| compound | space group | case | functional | remark | valence band maximum below the vacuum level [eV] | expt. |
|---|---|---|---|---|---|---|
| B2 CsCl (110) | - | 8.6 Å film | LDA | - | 5.48 | CsCl (Pm-3m): ionisation energy 7.71 eV (photoelectric threshold) |
| Ga3AlAs4 | P3m1 | (11-20) surface, 4.0 Å film | PBEsol | - | 5.60 | - |
| hexagonal Li-Ba-Bi compound LiBaBi (10-10) | P-62m | 14.5 Å film | HSE06@PBE | - | 2.94 | - |
| BiSbTeSe2 | - | nanosheet | WC | doubtful | 5.37 | - |
| WZ AlAs (11-20) | - | 16.0 Å film | PBE0@PBE | - | 6.09 | AlAs (F-43m): ionisation energy 6 eV |
| tetragonal ordered Ga0.8Al0.2P (100) | I-4m2 | 7.8 Å film | PBE | - | 5.45 | - |
| YScInN3 | - | (010) film, about 7 Å thick (on the ordered crystal's own axes), with Ga for the outermost Y | rev-vdW-DF2 | - | 4.88 | - |
| MgZnSe2 | R-3m | (10-10) surface, 7.7 Å film | PBEsol+D3(BJ) | - | 5.12 | - |